First-principles data

compound  symmetry  method  enthalpy of formation [eV per atom]
ScNbP2Br2  Pm  vdW-DF-C09  -1.1
As5B2Ga2In  I-4m2, tetragonal  LAK  -0.1